Task: estimate the r²SCAN result for As on Si's site next to Pt on Si's site in diamond cubic Si in Fd-3m (net spin 0 μB at charge +1 and 1 μB at charge 0).
Answer: ΔQ in the one-dimensional configuration coordinate diagram (+1/0) 1.50 amu^½ Å and ΔR_max between charge states +1 and 0 0.10 Å

Task: estimate the r2SCAN on HSE06 geometries result for a tungsten dopant on a hafnium site next to a sulfur dopant on an oxygen site in m-HfO2 (charge -1, spin 3/2, on the O site with 3 Hf at a mean 2.08 Å, about C1 symmetry, nucleus: O with 1 W at 2.08 Å and 3 Hf at 2.08 to 2.19 Å, 2.08 Å from the atom with the most spin).
Answer: quadrupolar coupling constant χ of oxygen-17 -1.37 MHz and spin-up minus spin-down electron count in the atom's Voronoi cell 0.112 electrons

Task: estimate the HSE06 ΔSCF on r2SCAN geometries result for a Zn atom (with a share of the trapped electrons; neighbours O at 1.93 and 2.05 Å; nearest metal Zn at 2.58 Å; 1.93 Å from the defect) at an O vacancy holding one H (charge -1; as H on metal; the missing O was bonded to 2 In and 2 Zn; nearest metals Zn at 1.9 Å, In at 1.9 Å, Zn at 2.1 Å, In at 2.4 Å and Zn at 2.7 Å) in amorphous In-Zn oxide (In:Zn = 1:3) (remark: not checked against measurements; a learned potential made the glass; it may ionize in a larger cell; metals trap two of the electrons, and in HSE06 such forms are almost never as stable as charge +1; without the cell's charged background, about 0.2 eV higher per unit of positive charge).
Answer: Zn 2p core-level binding energy shift relative to the Zn average in the defect-free film 0.19 eV

Q: What does HSE06 on r2SCAN geometries give for an O atom (bonded to 3 Ga; 3.94 Å from the defect) at an O vacancy holding two H (charge +2; as one H on metal and a hydroxyl; the missing O was bonded to 3 Ga; nearest metals Ga at 1.8 Å, Ga at 1.9 Å, Ga at 2.3 Å, Ga at 3.0 Å and Ga at 3.7 Å) in amorphous Ga2O3 (remark: such values missed their lab check; a learned potential made the glass)?
A: The ¹⁷O C_Q is 5.68 MHz.

Q: What does r2SCAN+rVV10 with HSE06 band edges give for Bi on S's site in galena (PbS) in Fm-3m (remark: this method missed its lab check)?
A: The q_max (stable charge states) is 0.00 e and the lower end of the stable charge-state range is -1 e.

Task: estimate the GGA-PBEsol result for the band of the Al-O stretch of O bonded to three Al and Hf (mixed with the motion of the slab's own bonds; antisymmetric Al-O stretch of O bonded to two Al and Hf; one mode per cell) at the reacting site before the step HfCl3* → HfCl2* + Cl* (earlier: HfCl4 dissociates at its bond to Cl) on clean (0001) face of α-phase Al2O3 (cell area 1.4 nm²) (remark: such values missed their lab check in r2SCAN+rVV10; other bonds also changed, which the equation doesn't show; less sure, as it couples to atoms that were held).
Answer: band position (harmonic approximation) 678 1/cm

Q: What does r2SCAN+rVV10 give for the band of the bend of OH bonded to Si (the highest in wavenumber of 3 such; one mode per cell) at the reacting site after the step Hf-O-H* + ZnEt2 → Hf-O-ZnEt* + C2H6 (earlier: HfCl4 binds at O-H and loses Cl as HCl, then H2O replaces the grafted group's Cl with OH, releasing HCl (three times)) on (101) surface of α-cristobalite SiO2 with 4.9 Q³ silanols/nm² (cell area 1.6 nm²) (remark: such values missed their lab check in r2SCAN+rVV10; the product may have lower forms)?
A: The band position (harmonic approximation) is 1085 1/cm and the harmonic frequency with H replaced by D is 798 1/cm.

Q: What does HSE give for a silver dopant on a silicon site in 4H-SiC (4H polytype, charge 0, spin 3/2, on the hexagonal site of Si, about C3v symmetry, nucleus: C with 4 Si at 1.88 Å, 4.77 Å from the atom with the most spin, mean of 6 alike)?
A: The ¹³C isotropic hyperfine parameter a_iso is 4.32 MHz, the axial component b of the carbon-13 hyperfine tensor (A∥ = a + 2b) is 1.20 MHz, the spin-up minus spin-down electron count in the atom's Voronoi cell is 0.032 electrons, the integrated s spin density inside the atomic PAW sphere is 0.002 electrons and the net p-electron spin within the atom's projector augmented-wave sphere is 0.018 electrons.

Task: estimate the rev-vdW-DF2//r2SCAN+rVV10 result for the etch step (*Ge)(*GeH)GeF2 + HF(g) + H2O(g) → (*GeH)GeF3 + *GeH + H2O(g) (HF breaking the Ge-Ge back bond, with H2O as the proton's relay; once the site has reacted with 1 HF) on Ge(110) with a single hydrogen atom chemisorbed on each first-layer germanium atom (1.36 nm² surface cell) (remark: not checked against measurements; other bonds change too).
Answer: E_rxn (non-interacting products minus non-interacting reactants) 0.59 eV and reaction energy from separated reactants to adsorbed products 0.29 eV

Task: estimate the r²SCAN result for an O atom (of a hydroxyl; neighbours Ga at 1.96 Å (which has 5 O), Ga at 1.97 Å (5 O); H at 0.974 Å; 0.97 Å from the defect) at interstitial H (charge -1; as a hydroxyl; nearest metals Ga at 2.4 Å, Ga at 2.5 Å, Ga at 2.5 Å, Ga at 2.7 Å and Ga at 2.9 Å) in amorphous Ga-Zn oxide (Ga:Zn = 5:1) (remark: such values missed their lab check; a learned potential made the glass; metals trap two of the electrons; includes a lasting rearrangement of the glass).
Answer: ¹⁷O C_Q -6.42 MHz and asymmetry parameter η of the electric field gradient tensor 0.82

Task: estimate the r2SCAN+rVV10 result for the reaction Hf-O + NH3 → Hf-NH2 + H-O of one molecule with one Hf-O bond in HfAl2O5 in non-crystalline form (at one 3.89 Å bond picked for a low transition state, with the attacked Hf bonded to 6 O, and the leaving O to 1 Al and 2 Hf at angles of 64°, 67° and 134° to the bond, with the molecule beside it, before it reacts) (remark: a learned potential made the glass; other bonds change too).
Answer: QTAIM charge of the attacked Hf center 2.60 e, leaving O Bader charge -1.46 e, Bader charge of the molecule-derived N -1.36 e and Bader effective charge of the H atom that undergoes transfer 0.45 e

Task: estimate the binary-encounter-Bethe (BEB) theory on G0W0 levels//ωB97X-D3(BJ) result for gaseous GaH(NH2)2 (name: diamidohydridogallium) (remark: not checked against measurements).
Answer: total electron ionization cross section at 10 eV 0.0913 Å², total electron ionization cross section at 12 eV 0.589 Å², total electron ionization cross section at 15 eV 1.65 Å², total electron ionization cross section at 20 eV 3.55 Å², total electron ionization cross section at 30 eV 6.22 Å² and total electron ionization cross section at 50 eV 8.52 Å²